[BEEF-vdW] V3Co2 [C2/c], at the lattice parameters of Mn3Co2: mean density of states in a window of roughly ±0.2 eV centred on EF = 1.153 states/eV per atom
[revTPSS] Hf2SnS4Te2 [P3m1], -0.8% biaxial strain in the (0001) plane: mean density of states in a window of roughly ±0.2 eV centred on EF = 0.253 states/eV per atom
[r²SCAN] TiMoN2 [P6_3/mmc], [1-100], [0001] shear strain component = +2.25%: mean density of states in a window of roughly ±0.2 eV centred on EF = 0.425 states/eV per atom, E(ε) − E(0) = 3.450 meV atom⁻¹, stress in shear = 4.959 GPa
[r²SCAN] Ca2AuCu4As3 [P-4m2], +2.4% biaxial strain parallel to (001), zero out-of-plane strain: mean density of states in a window of roughly ±0.2 eV centred on EF = 0.307 states/eV per atom, ⟨σ∥⟩ (tension positive) = 3.742 GPa
[r²SCAN] W2RuCo3 [R-3m] (remark: doubtful: the cells may be in different spin or electronic states, so their differences needn't come from the stated change): mean density of states in a window of roughly ±0.2 eV centred on EF = 0.843 states/eV per atom
[r²SCAN] ordered SnSe0.5Te0.5 [Pmn2_1], at the lattice parameters of Ge2SeTe: mean density of states in a window of roughly ±0.2 eV centred on EF = 0.047 states/eV per atom
[LDA (VWN)] Pd2CuIn [Fm-3m]: mean density of states in a window of roughly ±0.2 eV centred on EF = 0.412 states/eV per atom, average vF = 7.964 10⁵ m/s
[GGA-PBEsol] Co5Ru4Ni [P3m1] (remark: doubtful): mean density of states in a window of roughly ±0.2 eV centred on EF = 1.141 states/eV per atom, spin polarisation near the Fermi level = -16.15 %
[vdW-DF] CaCu3PdZn2 [Fmm2], +1.6% biaxial strain parallel to (001): mean density of states in a window of roughly ±0.2 eV centred on EF = 0.361 states/eV per atom
[GGA-PBEsol] ordered Ta0.5Nb1.5PdSi2 [Cm]: mean density of states in a window of roughly ±0.2 eV centred on EF = 0.320 states/eV per atom
[rSCAN] MgGeBi2 [P4/mmm] (remark: doubtful): mean density of states in a window of roughly ±0.2 eV centred on EF = 0.470 states/eV per atom, average vF = 9.649 10⁵ m/s
[revTPSS] Ti3NbMn4 [Pmmm], [010], [100] shear strain component = +6.75%: mean density of states in a window of roughly ±0.2 eV centred on EF = 0.978 states/eV per atom
[optB88-vdW] KVHFBr2 [Pmmm], at the lattice parameters of KVHFCl2: mean density of states in a window of roughly ±0.2 eV centred on EF = 0.479 states/eV per atom, spin polarisation near the Fermi level = 100 %, largest atomic spin magnetic moment = 1.847 Bohr magnetons
[LDA] Y2BiO2 [I4/mmm]: mean density of states in a window of roughly ±0.2 eV centred on EF = 0.118 states/eV per atom
[r²SCAN+SOC] cubic perovskite SrTaO3 [Pm-3m], +4.5% biaxial strain in the (110) plane, other dimensions held: mean density of states in a window of roughly ±0.2 eV centred on EF = 0.259 states/eV per atom, E(ε) − E(0) = 66.08 meV atom⁻¹, ⟨σ∥⟩ (tension positive) = 16.22 GPa
[HSE] Hf2CAs [P63/mmc], +1% biaxial strain in the (0001) plane: mean density of states in a window of roughly ±0.2 eV centred on EF = 0.358 states/eV per atom, E(ε) − E(0) = 3.081 meV atom⁻¹, ⟨σ∥⟩ (tension positive) = 2.904 GPa
[GGA-PBEsol] Y4AuZn [P4/mmm], +2.4% biaxial strain parallel to (001), zero out-of-plane strain: mean density of states in a window of roughly ±0.2 eV centred on EF = 1.535 states/eV per atom, E(ε) − E(0) = 11.18 meV atom⁻¹, ⟨σ∥⟩ (tension positive) = 2.824 GPa
[GGA-PBEsol] NpRh2Ge2 [I4/mmm], +1.5% biaxial strain parallel to (110), zero out-of-plane strain: mean density of states in a window of roughly ±0.2 eV centred on EF = 1.833 states/eV per atom, spin polarisation near the Fermi level = 75.28 %, largest atomic spin magnetic moment = 3.684 Bohr magnetons, E(ε) − E(0) = 8.061 meV atom⁻¹, ⟨σ∥⟩ (tension positive) = 4.967 GPa
[GGA-PBEsol] RuCo2Pt5Ni2 [P2/m]: mean density of states in a window of roughly ±0.2 eV centred on EF = 1.246 states/eV per atom, spin polarisation near the Fermi level = -37.84 %, shear modulus (VRH average) = 123.1 GPa, E_Hill = 319.2 GPa, largest atomic spin magnetic moment = 1.862 Bohr magnetons, νH = 0.297
[r²SCAN+rVV10+SOC] TaTi2S2Se4 [Cm], -0.5% biaxial strain in the (001) plane: mean density of states in a window of roughly ±0.2 eV centred on EF = 0.412 states/eV per atom
[MS2] ZrTi2C3 [Immm], [100], [001] shear strain component = +3.6%: mean density of states in a window of roughly ±0.2 eV centred on EF = 0.138 states/eV per atom
[revTPSS] InAl4N2As3 [R3m]: mean density of states in a window of roughly ±0.2 eV centred on EF = 0.097 states/eV per atom
[MS2] SrRu2Pb2 [I4/mmm], at the lattice parameters of SrRu2Ge2: mean density of states in a window of roughly ±0.2 eV centred on EF = 0.524 states/eV per atom
[GGA-PBEsol] IrZn7 [Fm-3m]: mean density of states in a window of roughly ±0.2 eV centred on EF = 0.423 states/eV per atom